First-principles data

| compound | space group | system | method | surface energy per unit area [J/m²] |
|---|---|---|---|---|
| Tb5ZrN6 | C2/m | (30-1) surface | r2SCAN | 1.2 |